First-principles data

With PBEsol on r²SCAN+rVV10 geometries, we obtain for a free-standing (100) film of 6 cation layers cut from β (C2/m) Ga2O3 (indexed on a 12.2 × 3.0 × 5.8 Å cell, 2×1 cell, with 4 HF taken up on each face per 35 Å² cell) (remark: not checked against measurements) a surface formation energy (mean of both faces, relative to the crystal and free HF at 0 K) of -0.84 J/m², an energy relative to the bulk β (C2/m) phase and free HF at 0 K of -155.0 meV per cation and a ΔE_ads per HF vs. the bare slab (exothermic if negative) of -0.790 eV.
Calculations on D03 Ni₃Sb (structure optimized with r2SCAN) with HSE06 + Boltzmann transport with a constant relaxation time (remark: the same calculation in r2SCAN missed its lab check on Hall coefficients for a constant mean free path; the lattice has imaginary phonons at 295 K in one or more functionals) yield a 295 K ordinary Hall coeff. (low field, − for electrons, + for holes) of 0.176 ×10⁻¹⁰ m³/C.